Simulation summary

MACE-MPA-0 (machine-learned potential) predicts that RbCN (Pmmn) has a heat of formation of -0.29 eV/atom. As measured, RbCN (Fm-3m) has a formation enthalpy of -117 kJ/mol (298.15 K).
BEEF-vdW gives Cs2Cu2Cl2IBr (Amm2) a heat of formation of -1.25 eV/atom.
HSE06 gives MgCdCu2 (Fm-3m) a heat of formation of -0.09 eV/atom.
PET-OMat-S (machine-learned potential) gives InGa2Al2Sb5 (I-4m2) a heat of formation of -0.13 eV/atom.